Simulation summary

PBEsol predicts that Rb2KTaO8 in I-42m has an ε_s of 9.6. HSE06@PBE predicts that tetragonal SrC2 in I4/mmm has a calculated minimum direct energy gap of 3.756 eV. PET-OMat-S (machine-learned potential) gives Al2In4P3As3 in Cm a S-wave velocity of the polycrystalline material of 2.659 km s⁻¹ and a Debye temperature Θ_D from the average sound velocity of 298.0 K. PBE predicts that MoPO5 in P4/n has a total magnetic moment per atom of 0.14 μ_B/atom. PBE predicts that L10 GaMn in P4/mmm has a formation energy from the elements of -0.13 eV atom⁻¹. rVV10 predicts that Ge2Al2Se5 in P-3m1 has an average volume per atom of 22.9 A^3/atom. In experiments on Nb2O5 (U3O8 type), the band gap is 3.3 eV. PBEsol gives Nb2O5 in Pbam a calculated largest energy gap near the Fermi level of 2.554 eV and a calculated HOMO-LUMO gap of 2.554 eV. PBEsol gives TiZrSi4 (010) in Amm2 (3.6 Å thick) an average nearest-neighbor distance ⟨d_NN⟩ of 2.437 Å, a slab thickness between the outermost nuclei of 2.734 Å and a minimum nearest-neighbour distance of 2.359 Å. LDA predicts that a neutral Se-on-W antisite in NbWS3Se in P3m1 (24-atom cell) has a D(E) averaged from about 0.4 eV below to about 0.4 eV above E_F of 0.506 states/eV per atom. LDA predicts that GaInPAs in Cm has a calculated HOMO-LUMO gap of 0.032 eV and a calculated largest energy gap near the Fermi level of 0.220 eV. SevenNet-0+D3(BJ) (machine-learned potential) predicts that Bi4S3Se3 in C2/m has an average volume per atom of 27.0 A^3/atom. r2SCAN predicts that In3PSb2 in P3m1 has a formation energy from the elements of -0.23 eV atom⁻¹.